First-principles data

Task: estimate the GAM result for a Te_Br center in a sheet of YFBr₂ (1/18 substitution).
Answer: E_vac − E_CBM 5.41 eV

Task: estimate the HSE06 result for Cu₂BaSb₂Se₆(010) surface (P-1) (thickness t = 20.4 Å).
Answer: E_vac − E_CBM 4.56 eV

Q: What does rev-vdW-DF2 give for the (001) surface of SnZnGe2O6 (C2/c) (10.6 Å film)?
A: The E_vac − E_CBM is 3.64 eV.

Q: What does HSE06 give for Cd₂PbSeTe₂(010) surface (Cm) (thickness t = 9.0 Å)?
A: The E_vac − E_CBM is 3.31 eV.

Q: What does PBEsol give for Mg₂GeO₄(110) surface (Pbam) (thickness t = 8.9 Å)?
A: The E_vac − E_CBM is 3.44 eV.

Task: estimate the LDA result for MoCa₂O₅(100) surface (C2) (thickness t = 4.3 Å).
Answer: E_vac − E_CBM 2.56 eV

Task: estimate the PBEsol result for HgNaCsTe₂(100) surface (I-4m2) (thickness t = 4.8 Å).
Answer: E_vac − E_CBM 2.96 eV

Q: What does WC give for scheelite-type VLuO₄(101) surface (thickness t = 9.0 Å)?
A: The E_vac − E_CBM is 2.88 eV.

Q: What does PBEsol give for LaSeO₃F(010) surface (P2₁/m) (thickness t = 3.7 Å)?
A: The E_vac − E_CBM is 2.43 eV.

Q: What does r²SCAN give for IrScBaO₆(11-20) surface (P312) (thickness t = 10.6 Å)?
A: The E_vac − E_CBM is 5.01 eV.

Q: What does r²SCAN+SOC give for PdRb₂N₂O₄Cl₂(100) surface (Cmce) (thickness t = 7.6 Å)?
A: The E_vac − E_CBM is 2.94 eV.

Q: What does vdW-DF3-opt1 give for a (010)-cut slab of Zn₃Sr₂O₅ (approximately 8 Å thick, indexed in the unit cell of the ordered structure)?
A: The E_vac − E_CBM is 3.18 eV.

Task: estimate the BEEF-vdW result for VAlO₄(001) surface (C2/m) (thickness t = 18.1 Å).
Answer: E_vac − E_CBM 5.19 eV

Task: estimate the r²SCAN+D3(BJ) result for the (10-10) surface of 2H-CuAlO2 (P63/mmc) (12.3 Å film).
Answer: E_vac − E_CBM 3.06 eV

Task: estimate the WC result for Ba₂Si(010) surface (Pnma) (thickness t = 10.5 Å).
Answer: E_vac − E_CBM 0.49 eV

Q: What does HISS give for IrRb₄O₄(100) surface (I4/m) (thickness t = 4.1 Å) (remark: not the ground state)?
A: The E_vac − E_CBM is 1.11 eV.

Q: What does r²SCAN give for a (11-20)-cut slab of Gd₂O₃ (≈7 Å thick, Gd → La substitution at the outermost Gd sites)?
A: The E_vac − E_CBM is 0.81 eV.

Task: estimate the HISS result for the (001) surface of TiSnS4 (P21/c) (9.1 Å film).
Answer: E_vac − E_CBM 5.03 eV

Task: estimate the PBEsol result for Bi₂Mg₃(0001) surface (R-3c) (thickness t = 17.2 Å).
Answer: E_vac − E_CBM 4.77 eV

Q: What does r²SCAN give for the (11-20) surface of Ga2AlBAs4 (R3m) (7.7 Å film)?
A: The E_vac − E_CBM is 4.13 eV.

Q: What does MS1 give for InCsBr₃(010) surface (P-1) (thickness t = 15.0 Å)?
A: The E_vac − E_CBM is 2.80 eV.

Task: estimate the PBEsol+U+D3(BJ) result for the (100) surface of Na2UO4 (Pbam) (8.5 Å film).
Answer: E_vac − E_CBM 3.47 eV

Q: What does LDA give for CuK₄RbSb₂(11-20) surface (R-3m) (thickness t = 11.8 Å)?
A: The E_vac − E_CBM is 1.80 eV.

Q: What does vdW-DF give for a sheet of Sc2Se3 (R-3m) (2 layers)?
A: The E_vac − E_CBM is 4.82 eV.